In experiments on AlO(OH) (diaspore, Pnma), the density is 3.38 g/cm³ (298 K).
Task: estimate the r²SCAN+rVV10 result for AlO(OH) (aluminium oxyhydroxide) [Cmc2_1].
Answer: D_calc 3.14 g cm⁻³, energy relative to competing phases 14 meV atom⁻¹ and cohesive energy (E_coh) 5.48 eV atom⁻¹

Task: estimate the r²SCAN+U result for FeVSbO6 [P4_2nm].
Answer: net magnetization 0.00 Bohr magnetons per atom

Task: estimate the r²SCAN result for V3AlC2 [P63/mmc].
Answer: net magnetization 0.00 Bohr magnetons per atom

Task: estimate the GGA-PBEsol result for TiGe [Pnma].
Answer: formation energy -0.67 eV atom⁻¹